Task: estimate the PET-OMat-S (machine-learned potential) result for tetragonal TiRu5Si4 (P4/mmm, #123).
Answer: shear modulus (VRH average) 101.2 GPa, Young's modulus (Voigt–Reuss–Hill average) 265.6 GPa, elastic modulus C11 438.5 GPa, elastic modulus C12 103.6 GPa, elastic modulus C13 159.4 GPa and elastic modulus C33 403.6 GPa

Q: What does LDA give for monoclinic Ba3Rh6Zn2Cd (C2/m, #12)?
A: The average DOS within approximately ±0.4 eV of the Fermi level is 0.817 states/eV per atom.

Task: estimate the rMS-RPBEl result for hexagonal TiAg2 (P6/mmm, #191).
Answer: V/N 17.0 Å^3/atom

Task: estimate the Tersoff (force field) result for rhombohedral Ge3Si2 (R-3m, #166).
Answer: wavenumber of the lowest-lying optical phonon at the Brillouin zone centre (negative if imaginary) 69.44 cm⁻¹